Computed values

* wurtzite indium monoantimonide, (11-20) slab, 6.9 Å film: r2SCAN calculated E<sub>g</sub> (direct) 1.332 eV [measured: bulk InSb (ZnS type, F-43m): band gap = 0.17 eV (298 K)]